First-principles data

| formula | space group | system | method | remark | mean electron effective mass [m_e] |
|---|---|---|---|---|---|
| tetragonal PtPdTi$_{2}$GeSi | P$\bar{4}$m2 | SL with (m, n) = (2, 2) | DFT (PBE) | doubtful | 0.56 |
| monoclinic Mg$_{3}$CdSe$_{2}$S$_{2}$ | Pm | SL with (m, n) = (2, 2) | WC | - | 0.19 |
| orthorhombic Au$_{2}$AgNaO$_{2}$ | Cmme | SL with (m, n) = (2, 2) | DFT (PBEsol) | - | 1.11 |
| orthorhombic PtK$_{2}$SeS | Pmmm | SL with (m, n) = (1, 1) | DFT (PBE) | - | 0.55 |
| cubic perovskite ZrSrO$_{3}$ | - | - | PBEsol+U | - | 0.48 |
| orthorhombic GaAlInN$_{3}$ | Pmm2 | SL with (m, n) = (1, 1) | DFT (PBE) | - | 0.15 |
| SiGeN2O | Cm | 2 + 2 superlattice | DFT (PBE) | - | 0.45 |
| trigonal WSeS | P$\bar{3}$m1 | SL with (m, n) = (4, 4) | PBE+D3(BJ) | doubtful | 0.44 |